At the derived from a search for surface states (r²SCAN+rVV10) level, Ag2MgSn2Cl8 (C2/m) (remark: may differ on a face or cut of like energy) shows a share of the crystal's semilocal gap that the face keeps of 97 %.